First-principles data

We ran SevenNet-0 (machine-learned potential) on Ce2OS3 (Pn-3m) (remark: doubtful: the cell and its end members may not have kept one structure) and found that its enthalpy of mixing ΔH_mix from the Fm-3m end members CeO2 and CeS2 is 282 meV atom⁻¹.